We ran PBE on hexagonal ordered W0.5Mo0.5Co3 [P-6m2, No. 187] (under 10 GPa pressure) and found that its DOS within ~0.2 eV of EF is 0.773 states/eV per atom, its degree of spin polarisation around EF is -1.83 % and its largest local magnetic moment (spin contribution) is 0.301 μ_B.
When Mn3Ni2AgP3 [Amm2] (+1.6% biaxial strain in the (001) plane) is calculated with PBEsol, the DOS within ~0.2 eV of EF is 0.686 states/eV per atom, the degree of spin polarisation around EF is -28.95 %, the largest local magnetic moment (spin contribution) is 2.329 μ_B, the strain energy is 3.765 meV per atom and the mean in-plane stress (negative in compression) is 3.353 GPa.
When alpha-gallium is calculated with WC, the DOS within ~0.2 eV of EF is 0.219 states/eV per atom and the Fermi velocity averaged over the Fermi surface is 7.864 10⁵ m/s.
When CuCdGaO3 [P3m1] (at 8 GPa) is calculated with r2SCAN+D4 (remark: doubtful: the average over energy may be far from the value at the Fermi level itself, and can even change the other way), the DOS within ~0.2 eV of EF is 0.655 states/eV per atom.
We ran PBE+D3(BJ) on trigonal ReVS3Se [P3m1, No. 156] and found that its DOS within ~0.2 eV of EF is 0.743 states/eV per atom.
We ran LDA on L1₁-ordered PtCu (remark: doubtful) and found that its DOS within ~0.2 eV of EF is 0.393 states/eV per atom.
We ran PBE on SrPd [Cmcm] (on the lattice of SrPb) and found that its DOS within ~0.2 eV of EF is 0.545 states/eV per atom and its Fermi velocity averaged over the Fermi surface is 4.338 10⁵ m/s.
When orthorhombic MnCoPtNi [Pmmm, No. 47] ((001) plane strained biaxially by +1.5%) is calculated with PBE, the DOS within ~0.2 eV of EF is 1.158 states/eV per atom, the Fermi velocity averaged over the Fermi surface is 2.771 10⁵ m/s, the degree of spin polarisation around EF is -17.73 %, the largest local magnetic moment (spin contribution) is 3.213 μ_B, the strain energy is 2.283 meV per atom and the mean in-plane stress (negative in compression) is 2.724 GPa.
We ran WC on beta-nickel monoaluminide and found that its DOS within ~0.2 eV of EF is 0.412 states/eV per atom and its Fermi velocity averaged over the Fermi surface is 7.370 10⁵ m/s.
We ran PBE on monoclinic CrNbC [P2/m, No. 10] and found that its DOS within ~0.2 eV of EF is 0.640 states/eV per atom.
When monoclinic AgLiH2O2 [Pm, No. 6] (under 16 GPa pressure) is calculated with PBEsol, the DOS within ~0.2 eV of EF is 0.013 states/eV per atom.
When TiSi2 [Fm-3m] is calculated with r2SCAN, the DOS within ~0.2 eV of EF is 0.685 states/eV per atom, the Fermi velocity averaged over the Fermi surface is 5.299 10⁵ m/s, the degree of spin polarisation around EF is 31.11 % and the largest local magnetic moment (spin contribution) is 0.584 μ_B.
When Pd3Sn [Pmmn] (on the lattice of Ag3Sn) is calculated with LDA, the DOS within ~0.2 eV of EF is 0.447 states/eV per atom.
We ran LAK on TiIrO4 [Cmmm] and found that its DOS within ~0.2 eV of EF is 0.385 states/eV per atom.
We ran PBE on orthorhombic NbWMo2 [Cmm2, No. 35] and found that its DOS within ~0.2 eV of EF is 0.484 states/eV per atom and its Fermi velocity averaged over the Fermi surface is 6.854 10⁵ m/s.
When ruthenium is calculated with rSCAN, the DOS within ~0.2 eV of EF is 0.756 states/eV per atom and the Fermi velocity averaged over the Fermi surface is 7.106 10⁵ m/s.
When trigonal ReMoS2Te2 [P3m1, No. 156] is calculated with PBEsol, the DOS within ~0.2 eV of EF is 0.424 states/eV per atom.
We ran r2SCAN+rVV10 on InBNSb [Cm] (at 1.5 GPa) and found that its DOS within ~0.2 eV of EF is 0.294 states/eV per atom and its Fermi velocity averaged over the Fermi surface is 7.468 10⁵ m/s.
When rhombohedral Ti2Ta3N5 [R-3m, No. 166] (under 20 GPa pressure) is calculated with r2SCAN, the DOS within ~0.2 eV of EF is 0.406 states/eV per atom.
We ran LDA on tetragonal MoCrB2 [I4_1md, No. 109] and found that its DOS within ~0.2 eV of EF is 0.491 states/eV per atom.
We ran vdW-DF on Ni2Ge [P63/mmc] (at 9 GPa) and found that its DOS within ~0.2 eV of EF is 0.647 states/eV per atom.
We ran PBE on monoclinic PtNiGeSi [Pm, No. 6] ((001) plane strained biaxially by +3%) and found that its DOS within ~0.2 eV of EF is 0.331 states/eV per atom, its strain energy is 17.15 meV per atom and its mean in-plane stress (negative in compression) is 6.004 GPa.
We ran PBE+D3(BJ) on ZrTiSe4 [P2/m] (-3% biaxial strain in the (100) plane) and found that its DOS within ~0.2 eV of EF is 0.260 states/eV per atom, its strain energy is 17.46 meV per atom and its mean in-plane stress (negative in compression) is -4.180 GPa.
When SiAl7 [P4/mmm] is calculated with optB86b-vdW, the DOS within ~0.2 eV of EF is 0.375 states/eV per atom.